Task: estimate the HSE06 ΔSCF result for a Si atom (bonded to 4 O at 1.60 to 1.64 Å; 5.6 Å into the amorphous SiO2 from the interface) in a stack of SiO2 on Si(111) (model 2) (remark: atoms' shifts narrowly missed their lab check; one small model of the interface; the frozen core made Si's shifts 12% too large in test molecules; includes this model's interface dipole).
Answer: EB − ⟨EB⟩ for Si 2p (average taken inside the Si layer) 4.04 eV